{"formula": "ordered AlP0.6As0.4", "sg": "R3m, #160", "case": "-1.2% biaxial strain in the (0001) plane", "xc": "SCAN0", "theoretical min. direct gap [eV]": 3.996}
{"formula": "RhAl3S6", "sg": "R-3, #148", "case": "-0.8% uniaxial strain along [0001]", "xc": "DD-RSH-CAM", "theoretical min. direct gap [eV]": 2.379}
{"formula": "FrNa2AsS4", "sg": "I-42m, #121", "xc": "r²SCAN", "theoretical min. direct gap [eV]": 2.514}
{"formula": "copper zinc silicon sulfide (Cu2ZnSiS4)", "sg": "Pmn2_1, #31", "xc": "GW (G0W0 from r2SCAN)", "theoretical min. direct gap [eV]": 2.276, "lab value": "smallest direct gap = 3.48 eV (wurtz-stannite, single crystal, E parallel to c, extrapolated to 0 K, piezoreflectance)"}